DFT-PBE run on LiSbTiSnO₆ [No. 146] finished: highest zone-centre vibration of the computed cell = 709.4 cm⁻¹
DFT-PBE run on Ba2SrPbO [P4/mmm] finished: highest zone-centre vibration of the computed cell = 190.1 cm⁻¹
DFT-r2SCAN run on ordered Si₀.₅Sn₀.₂₅Ge₀.₂₅ [No. 115] finished: highest zone-centre vibration of the computed cell = 387.3 cm⁻¹, energy of mixing from SiSn and SiGe in the F-43m structure = 40.02 meV/atom
MACE-MPA-0 (machine-learned potential) run on GeHfSiO₆ [No. 3] finished: highest zone-centre vibration of the computed cell = 996.9 cm⁻¹
MACE-MPA-0 (machine-learned potential) run on barium calcium zinc nitride BaCaZnN₂ [No. 63] finished: highest zone-centre vibration of the computed cell = 676.4 cm⁻¹
SevenNet-0 (machine-learned potential) run on Ag₂Nb₂N₃F₃ [No. 5] finished: highest zone-centre vibration of the computed cell = 892.5 cm⁻¹
SevenNet-l3i5 (machine-learned potential) run on SnHfSi₂O₈ [No. 44] finished: highest zone-centre vibration of the computed cell = 871.1 cm⁻¹
DFT-PBEsol run on ordered AlAs₀.₅P₀.₅ [No. 115] finished: highest zone-centre vibration of the computed cell = 413.6 cm⁻¹, energy of mixing from AlAs and AlP in the F-43m structure = 7.040 meV/atom
DFT-PBEsol run on ordered Sn₀.₅Ge₀.₅O₂ [No. 30] finished: highest zone-centre vibration of the computed cell = 746.0 cm⁻¹, energy of mixing from SnO2 and GeO2 in the Pbcn structure = 34.52 meV/atom
DFT-PBE run on ordered InSb₀.₇₅As₀.₂₅ [No. 215] (remark: doubtful) finished: highest zone-centre vibration of the computed cell = 175.8 cm⁻¹
GFN1-xTB (tight binding) run on ordered In₀.₂₅Al₀.₇₅As [No. 215] finished: highest zone-centre vibration of the computed cell = 355.4 cm⁻¹
DFT-PBEsol run on rock-salt barium selenide finished: highest zone-centre vibration of the computed cell = 119.0 cm⁻¹
DFT-PBE run on ordered Si₀.₁₂₅Ge₀.₈₇₅ [No. 215] (remark: doubtful: the k-mesh, or the interpolation on it, may be too coarse) finished: highest zone-centre vibration of the computed cell = 339.4 cm⁻¹
DFT-PBEsol run on ordered Al₁.₅Ga₀.₅O₃ [No. 6] finished: highest zone-centre vibration of the computed cell = 809.2 cm⁻¹, energy of mixing from Al2O3 and Ga2O3 in the R3m structure = -19.84 meV/atom
SevenNet-0 (machine-learned potential) run on Ba6Sr6Pb4SO3 [Fmm2] finished: highest zone-centre vibration of the computed cell = 324.6 cm⁻¹
DFT-PBEsol run on thallium aluminum selenide TlAlSe₂ [No. 140] finished: highest zone-centre vibration of the computed cell = 396.1 cm⁻¹
PET-MAD-S 1.6 (machine-learned potential) run on YInSc₈Ga₂N₁₂ [No. 12] finished: highest zone-centre vibration of the computed cell = 699.9 cm⁻¹
GFN1-xTB (tight binding) run on ordered Si₀.₈₇₅Ge₀.₁₂₅ [No. 215] finished: highest zone-centre vibration of the computed cell = 438.3 cm⁻¹, energy of mixing from Si and Ge in the Fd-3m structure = -53.64 meV/atom
DFT-r2SCAN run on ordered In₀.₂₅Ga₀.₂₅Al₀.₅As₀.₂₅Sb₀.₇₅ [No. 6] finished: highest zone-centre vibration of the computed cell = 322.2 cm⁻¹, energy of mixing from Ga2Al2AsSb3 and In2Al2AsSb3 in the Pm structure = 6.485 meV/atom
SevenNet-l3i5+D3(BJ) (machine-learned potential) run on BiSb₃O₄Br₄ [No. 107] finished: highest zone-centre vibration of the computed cell = 498.2 cm⁻¹, energy of mixing from BiOBr and SbOBr in the P4/nmm structure = -14.24 meV/atom
DFT-r2SCAN run on indium gallium aluminum nitride InGa₂Al₃N₆ [No. 157] finished: highest zone-centre vibration of the computed cell = 722.9 cm⁻¹, energy of mixing from GaAlN2 and InAlN2 in the P3m1 structure = -8.485 meV/atom
PBEsol+D3(BJ) run on zinc-blende CdS [F-43m] finished: highest zone-centre vibration of the computed cell = 299.4 cm⁻¹
DFT (LDA) run on AlN (aluminum nitride), two-dimensional structure finished: highest zone-centre vibration of the computed cell = 893.0 cm⁻¹
PET-OMAD-S (machine-learned potential) run on Mg₂Be₄P₃N [No. 8] finished: highest zone-centre vibration of the computed cell = 682.1 cm⁻¹, energy of mixing from MgBe2N2 and MgBe2P2 in the P-3m1 structure = 159.5 meV/atom